DFT results

* tetragonal tungsten silicide: r2SCAN (remark: doubtful: it includes the strain energy of another functional's geometry) ΔHf -0.3 eV atom⁻¹; vs experiment: formation enthalpy -91.8 kJ/mol
* ordered In₀.₅Ga₀.₅As₀.₂₅Sb₀.₇₅ in R3m, #160: PET-OMAD-S (machine-learned potential) ΔHf -0.1 eV atom⁻¹
* Ni1 Ru1 Si2 Zr1 in I-4m2, #119: PBE ΔHf -0.8 eV atom⁻¹
* B32 LiCd: PBE ΔHf -0.3 eV atom⁻¹
* Ru1 Si2 in I4/mmm, #139: PBEsol ΔHf -0.3 eV atom⁻¹; vs experiment: Ru1 Si2 (phase not stated): formation enthalpy -16 kcal/mol (298 K)
* K4 P3 in Cmcm, #63: PBEsol ΔHf -0.5 eV atom⁻¹
* AlGa4As5 in R3m: MACE-MPA-0 (machine-learned potential) ΔHf -0.4 eV atom⁻¹
* O6 Pb2 Sn1 Ti1 in P4/mmm, #123: revTPSS (remark: doubtful: it includes the strain energy of another functional's geometry) ΔHf -1.9 eV atom⁻¹
* Ge1 Li1 Pt2 in Fm-3m, #225: PBEsol ΔHf -0.5 eV atom⁻¹
* aluminum orthotantalate in Cmmm, #65: PBE ΔHf -2.9 eV atom⁻¹
* HfSi5Ge6 in Cm: vdW-DF-cx ΔHf 0.1 eV atom⁻¹
* Ag1 P2 Sb1 Se6 in C2, #5: PBE+D3(BJ) ΔHf -0.1 eV atom⁻¹